DFT results

tetragonal Al1 B1 N2 [P-4m2], +1.5% biaxial strain in the (110) plane by r2SCAN meta-GGA -> energy relative to the unstrained cell 5.138 meV/atom, mean in-plane stress, positive in tension 6.962 GPa
monoclinic Mg1 Pb2 Se4 Sn1 [P2/m], +0.75% uniaxial strain along [010] by r2SCAN+rVV10+SOC -> energy relative to the unstrained cell 0.284 meV/atom, uniaxial stress, positive in tension 0.465 GPa
alpha-As2Se3, +0.75% biaxial strain in the (010) plane by rVV10 -> energy relative to the unstrained cell 0.617 meV/atom, mean in-plane stress, positive in tension 0.501 GPa
wurtzite ZnTe [P6_3mc], +3.6% shear strain between [11-20] and [0001] by r2SCAN meta-GGA -> energy relative to the unstrained cell 2.413 meV/atom, shear stress 0.745 GPa
rhombohedral Ni3 Pt1 [R-3m], +1.5% shear strain between [1-100] and [0001] by MEAM (force field) -> energy relative to the unstrained cell 0.677 meV/atom, shear stress 1.193 GPa
trigonal Co1 La1 O6 Po1 [P312], +4.5% biaxial strain in the (0001) plane, other dimensions held by r2SCAN meta-GGA -> energy relative to the unstrained cell 58.23 meV/atom, mean in-plane stress, positive in tension 13.89 GPa
tetragonal F1 H2 K2 Rb1 [I4/mmm], -0.75% biaxial strain in the (001) plane by MS1 -> energy relative to the unstrained cell 0.517 meV/atom, mean in-plane stress, positive in tension -0.330 GPa
orthorhombic ordered AlP0.75Sb0.25 [Amm2], -1% uniaxial strain along [100] by r2SCAN meta-GGA -> energy relative to the unstrained cell 0.871 meV/atom, uniaxial stress, positive in tension -1.238 GPa
rhombohedral Hg1 S4 Te2 Zn5 [R3], +4.5% shear strain between [11-20] and [0001] by Stillinger-Weber (force field) -> energy relative to the unstrained cell 4.171 meV/atom, shear stress 1.239 GPa
chalcopyrite BeGeN2, +1.6% biaxial strain in the (100) plane, other dimensions held by TM -> energy relative to the unstrained cell 6.278 meV/atom, mean in-plane stress, positive in tension 7.158 GPa
orthorhombic Bi1 I1 Zn1 [Cmcm], -1.6% uniaxial strain along [001] by MACE-MPA-0+D3(BJ) (machine-learned potential) -> energy relative to the unstrained cell 0.669 meV/atom, uniaxial stress, positive in tension -0.392 GPa
AlB2N2P [I-4m2], -1.5% uniaxial strain along [110] by r2SCAN meta-GGA -> energy relative to the unstrained cell 2.191 meV/atom, uniaxial stress, positive in tension -4.770 GPa
rhombohedral Na1 Sb1 Se2 [R-3m], +1.5% biaxial strain in the (11-20) plane, other dimensions held by DFT (PBEsol) -> energy relative to the unstrained cell 3.123 meV/atom, mean in-plane stress, positive in tension 1.269 GPa
palmierite-type Ba3Nb2O8, -0.8% biaxial strain in the (0001) plane by SevenNet-l3i5 (machine-learned potential) -> energy relative to the unstrained cell 0.617 meV/atom, mean in-plane stress, positive in tension -0.685 GPa
tetragonal Ba3 In2 O6 [I4/mmm], +2% biaxial strain in the (110) plane, other dimensions held by MACE-MPA-0 (machine-learned potential) -> energy relative to the unstrained cell 8.524 meV/atom, mean in-plane stress, positive in tension 3.589 GPa
cubic BAs, +2% uniaxial strain along [001], other dimensions held by PET-OMAD-S+D3(BJ) (machine-learned potential) -> energy relative to the unstrained cell 4.221 meV/atom, uniaxial stress, positive in tension 4.998 GPa